Calculated properties

crystal & symmetry & functional & result \\
\hline
Bi2O11Ra6 & I-4 & HSE06 hybrid DFT & calculated minimum direct band gap 2.29 eV \\
LiAgBeAl2S5 & P21 & r2SCANh & calculated minimum direct band gap 4.15 eV; calculated SOC-corrected band gap 4.14 eV; density 2.94 g/cm3; decomposition energy (negative if stable) 46 meV atom⁻¹ \\
Y4O5 & P2 & r2SCAN+rVV10 & calculated minimum direct band gap 0.65 eV \\
GdO4Ru & P-1 & HSE06 hybrid DFT & calculated minimum direct band gap 1.90 eV; calculated SOC-corrected band gap 1.85 eV \\